Calculated properties

When a Ta-on-Zr substitution (site 1 of 2) in ZrSiC2 [P3m1, no. 156] (1 out of 8) is calculated with GGA-PBE, the energy of substitution is 0.20 eV.

We ran PBE+D3(BJ) on a Mo-on-W substitution in TaWSe4 [P-6m2, no. 187] (1 out of 4) and found that its energy of substitution is -0.39 eV.

When a Ge-on-Si substitution in LaAlSi [I4_1md, no. 109] (1 out of 10) is calculated with MACE-MPA-0 (machine-learned potential), the energy of substitution is -0.11 eV.

We ran GGA-PBEsol on a Si-on-Al substitution (site 2 of 2) in ScAlN2 [C2/m, no. 12] (1 out of 6) (remark: doubtful: it includes the strain energy of another functional's geometry) and found that its energy of substitution is 1.77 eV.

We ran rev-vdW-DF2 on Nb substituting for Mo (next to 6 Se) in MoSeTe [P-6m2] (1 in 8) and found that its energy of substitution is -0.84 eV.

We ran LAK on a Mg-on-Si substitution (site 3 of 4) in SiGe [P1, no. 1] (1 out of 16) (remark: doubtful: it includes the strain energy of another functional's geometry) and found that its energy of substitution is 1.90 eV.

When a Ga-on-Ge substitution in Pt2Pd2GeSi3 [Pm, no. 6] (1 out of 4) is calculated with GGA-PBE (remark: doubtful: it includes the strain energy of another functional's geometry), the energy of substitution is -0.64 eV.

When a Sb-on-Se substitution in SnSSe [P3m1, no. 156] (-1.2% (0001) epitaxial strain, dopant fraction 1/9) is calculated with r²SCAN (remark: doubtful: it includes the strain energy of another functional's geometry), the energy of substitution is 2.13 eV.

We ran DFT-LDA on Zr substituting for Ti (site 3 of 3) in Ti4Nb3Al9 [P4/mmm] (1 in 8) (remark: doubtful: it includes the strain energy of another functional's geometry) and found that its energy of substitution is -0.15 eV.

When a Zn-on-Pt substitution in SrPdPtAs2 [Cmme, no. 67] (1 out of 6) is calculated with SevenNet-l3i5 (machine-learned potential), the energy of substitution is 0.90 eV.

When a Ga-on-Sn substitution in ZrSnS2Se2 [P3m1, no. 156] (1 out of 4) is calculated with PBE+D3(BJ), the energy of substitution is 0.45 eV.

We ran GGA-PBEsol on W substituting for Ti in HfTiN2 [P-6m2] (1 in 9) and found that its energy of substitution is 2.85 eV.

When a S-on-Se substitution (next to 3 Sb) in BiSbSe2Br2 [P2_1/m, no. 11] (1 out of 8) is calculated with vdW-DF, the energy of substitution is -0.19 eV.

When a P-on-S substitution (site 2 of 3) in LiTi3S6 [P-3m1, no. 164] (1 out of 18) is calculated with MACE-MPA-0 (machine-learned potential) (remark: doubtful: it includes the strain energy of another functional's geometry), the energy of substitution is 1.90 eV.

We ran r2SCAN+D3(BJ) on Cl substituting for O (site 2 of 4) in K3Ta2NbO9 [P4/mmm] (1 in 36) and found that its energy of substitution is 3.26 eV.

We ran r²SCAN on an In-on-Pd substitution in Co3Pd [Pmm2, no. 25] (1 out of 8) (remark: doubtful: it includes the strain energy of another functional's geometry) and found that its energy of substitution is 0.70 eV.

When an As-on-Te substitution (site 3 of 4) in orthorhombic WTe2 (1 out of 16) is calculated with r2SCAN+rVV10 (remark: doubtful: it includes the strain energy of another functional's geometry), the energy of substitution is 0.46 eV.

When a Sn-on-Ga substitution (14-fold site) in Li2RhPtGa4 [R-3m, no. 166] (biaxial ε∥ = +2% in (0001) ({111} in cubic indices), 1/16 substitution) is calculated with vdW-DF-C09 (remark: doubtful: it includes the strain energy of another functional's geometry), the energy of substitution is 0.25 eV.

We ran GGA-PBE on a W-on-Nb substitution in TiNbCo4 [F-43m, no. 216] (1 out of 4) and found that its energy of substitution is 0.72 eV.

We ran r2SCAN+D3(BJ) on P substituting for Te (site 3 of 3) in Ga4Te3Se [P-3m1] (1 in 18) and found that its energy of substitution is 0.80 eV.

When Se substituting for As in InAlAsSb [R3m] (1 in 7) is calculated with PET-OMat-S (machine-learned potential), the energy of substitution is -0.11 eV.

We ran PBE+D3(BJ) on a Bi-on-S substitution (next to 3 Ti) in TiMoS4 [P-6m2, no. 187] (1 out of 16) and found that its energy of substitution is 1.65 eV.

When a Cu-on-Hg substitution in HgZn3S4 [P-4m2, no. 115] (biaxially strained by +1.2% in the ordered crystal's own (001) plane, 1 out of 4) is calculated with GGA-PBEsol, the energy of substitution is 0.33 eV.

We ran TPSS on an As-on-S substitution (site 2 of 2) in Cd3SSe2 [R3, no. 146] (1 out of 4) (remark: doubtful: it includes the strain energy of another functional's geometry) and found that its energy of substitution is 2.18 eV.